formula, space group, system, theory, remark, result
2H-niobium(IV) selenide, -, -, r2SCAN+rVV10, the magnetic order is undecided, max. atomic moment 0.52 Bohr magnetons; net magnetization 0.15 T; abs(P(EF)) 62 %; magnetic energy difference ΔE = E_other − EFM (lowest-energy other order) 3.3 meV per magnetic atom
zinc chromium nitride ZnCr₂N₃, Immm, -, r²SCAN, -, bulk modulus B 234 GPa
CsBe2SbF8, P-3, -, "r2SCAN, calibrated", -, IS (121Sb) -13.27 mm/s
L10 NiCu, P4/mmm, (100) surface plane, r²SCAN, -, work function 4.5 eV
Cu₄GeO₄, I4₁/a, -, r2SCAN+U, -, shear modulus G 7 GPa; Young's modulus of elasticity 20 GPa
LaTl2, P63/mmc, -, GGA-PBEsol, -, magnetic moment 0.0 μ_B/atom
HfNb₂ON₄, Cmc2₁, -, "r2SCAN with the gap of HSE06, with independent particles", -, extinction coefficient κ of the film at a wavelength of 248 nm 1.69; film n at 248 nm 2.74
intermetallic InSn₃, P4̄m2, -, r²SCAN, -, bulk modulus B 38 GPa